Simulation summary

When TiNb5CrWC4 in Pm is calculated with DFT (PBEsol), the density of states within about 0.4 eV of the Fermi level is 0.513 states/eV per atom and the energy of mixing from TiNb5W2C4 and TiNb5Cr2C4 in the Pm structure is 8.335 meV/atom.

When a neutral Ge-on-Pd antisite (Ge_Pd) in MnP-type PdGe in Pnma, no. 62 (32-atom host supercell) is calculated with DFT (PBEsol), the density of states within about 0.4 eV of the Fermi level is 0.330 states/eV per atom.

We ran DFT-LDA on Co3RuSi4 in R3, no. 146 and found that its density of states within about 0.4 eV of the Fermi level is 0.554 states/eV per atom, its spin polarisation near the Fermi level is -12.11 % and its largest spin moment on one atom is 0.155 μB.

We ran DFT (PBEsol) on WSiC2 in P3m1, no. 156 (with -0.5% equibiaxial strain parallel to (0001) in the ordered crystal's frame) and found that its density of states within about 0.4 eV of the Fermi level is 0.337 states/eV per atom.

We ran DFT (PBEsol) on a neutral N vacancy in ZrTiN2 in P-6m2 (36-atom cell) and found that its density of states within about 0.4 eV of the Fermi level is 0.327 states/eV per atom.

When ordered PtS1.4Se0.6 in P3m1, no. 156 is calculated with rev-vdW-DF2, the density of states within about 0.4 eV of the Fermi level is 0.172 states/eV per atom.

When As substituting for P (6-fold site) in TiCrP in P-62m (16.7% As) is calculated with DFT (PBEsol), the density of states within about 0.4 eV of the Fermi level is 0.617 states/eV per atom.

When a Fe-on-Ir substitution (Fe_Ir) in Ir2CoPdSi8 in Cmmm, no. 65 (1 out of 4) is calculated with DFT-LDA, the density of states within about 0.4 eV of the Fermi level is 0.329 states/eV per atom.

When SnIn3Au4 in Pmm2, no. 25 is calculated with DFT-LDA, the density of states within about 0.4 eV of the Fermi level is 0.338 states/eV per atom.

We ran LAK on PtIrSi2 in P2_1/m, no. 11 and found that its density of states within about 0.4 eV of the Fermi level is 0.134 states/eV per atom.

When a C-on-N substitution (C_N) (next to 1 Hf, 1 Ti and 4 Zr) in ordered Hf0.2Zr0.4Ti0.4N in Cm, no. 8 (1 out of 15) is calculated with DFT (PBE), the density of states within about 0.4 eV of the Fermi level is 0.369 states/eV per atom.

When a Ge-on-Si substitution (Ge_Si) (site 2 of 4) in IrTi3Si4 in Pm, no. 6 (doped with 12.5% germanium) is calculated with DFT (PBEsol) (remark: doubtful: the average over energy may be far from the value at the Fermi level itself, and can even change the other way), the density of states within about 0.4 eV of the Fermi level is 0.562 states/eV per atom.

When a Ga-on-Si substitution (Ga_Si) (site 3 of 6) in Si6CGe5 in Cm, no. 8 (1 out of 18) is calculated with DFT (PBE), the density of states within about 0.4 eV of the Fermi level is 0.107 states/eV per atom.

We ran DFT-LDA on a Mo-on-Nb substitution (Mo_Nb) in Al2Ru4NbTi in R-3m, no. 166 (1 out of 4) (remark: doubtful) and found that its density of states within about 0.4 eV of the Fermi level is 0.391 states/eV per atom.

We ran DFT (PBE) on TiMo in Pm-3m, no. 221 and found that its density of states within about 0.4 eV of the Fermi level is 1.436 states/eV per atom.

When a neutral Ti-site vacancy (V_Ti) (next to 6 N) in Ti5CN4 in C2/m, no. 12 (30-atom host supercell) is calculated with DFT (PBEsol), the density of states within about 0.4 eV of the Fermi level is 0.302 states/eV per atom.

We ran DFT (PBE) on CrTiC2 in R-3m, no. 166 and found that its density of states within about 0.4 eV of the Fermi level is 0.577 states/eV per atom.

We ran DFT (PBE) on ordered MnSb0.25As0.75 in P-6m2, no. 187 and found that its density of states within about 0.4 eV of the Fermi level is 0.694 states/eV per atom, its spin polarisation near the Fermi level is -15.97 % and its largest spin moment on one atom is 3.076 μB.

When a P-on-Sn substitution (P_Sn) in ordered Si0.5Ge0.375Sn0.125 in P3m1, no. 156 (1 out of 4) is calculated with DFT (r2SCAN), the density of states within about 0.4 eV of the Fermi level is 0.132 states/eV per atom.

When an O-on-N substitution (O_N) (next to 3 Mo and 3 V) in Mo2TiVN4 in P-3m1, no. 164 (doped with 25% oxygen) is calculated with DFT (r2SCAN), the density of states within about 0.4 eV of the Fermi level is 0.542 states/eV per atom.

When pyrite-type PdAs2 is calculated with r2SCAN+rVV10, the density of states within about 0.4 eV of the Fermi level is 0.202 states/eV per atom.

We ran DFT-LDA on a Sn-on-Al substitution (Sn_Al) (next to 6 Al and 8 Ru) in Al5Cu3Ru2 in P4/mmm, no. 123 (1 out of 20) (remark: doubtful) and found that its density of states within about 0.4 eV of the Fermi level is 0.309 states/eV per atom.

When C15b SnCu4Mg is calculated with WC, the density of states within about 0.4 eV of the Fermi level is 0.195 states/eV per atom.

We ran DFT (PBE) on a neutral Na-on-Ba antisite (site 1 of 2) in NaBa6Sc in P-6m2 (24-atom cell) and found that its density of states within about 0.4 eV of the Fermi level is 1.814 states/eV per atom.

We ran DFT (r2SCAN) on gamma-Nb4N3 in I4/mmm and found that its density of states within about 0.4 eV of the Fermi level is 0.367 states/eV per atom.

When VCrO3 in R3c, no. 161 is calculated with DFT (PBEsol) (remark: not the ground state), the density of states within about 0.4 eV of the Fermi level is 0.680 states/eV per atom, the spin polarisation near the Fermi level is 63.79 % and the largest spin moment on one atom is 2.929 μB.

When Pt3Se4S2 in R3, no. 146 is calculated with DFT (PBE) (remark: doubtful), the density of states within about 0.4 eV of the Fermi level is 0.200 states/eV per atom.

We ran vdW-DF-C09 on a neutral Hf-site vacancy (V_Hf) in Zr2HfCN2 in P3m1, no. 156 (24-atom host supercell) and found that its density of states within about 0.4 eV of the Fermi level is 0.191 states/eV per atom.

When a neutral Mn-site vacancy (V_Mn) in L12 Ni3Mn in Pm-3m, no. 221 (32-atom host supercell) is calculated with DFT (PBE), the density of states within about 0.4 eV of the Fermi level is 1.144 states/eV per atom, the spin polarisation near the Fermi level is -13.03 %, the net spin moment of the cell is 36.7 μB and the largest spin moment on one atom is 3.257 μB.

We ran DFT (PBE) on neutral C at an interstitial site (C_i) in MoWTaN3 in R3, no. 146 (24-atom host supercell) and found that its density of states within about 0.4 eV of the Fermi level is 0.413 states/eV per atom.

When GaSc6Te2 in P-62m, no. 189 is calculated with DFT (PBEsol), the density of states within about 0.4 eV of the Fermi level is 1.084 states/eV per atom.

When TiS2 in P-3m1 is calculated with GFN1-xTB (tight binding) (remark: doubtful: it relaxed to a cell whose proportions differ from the given one's by over 8%), the density of states within about 0.4 eV of the Fermi level is 0.582 states/eV per atom.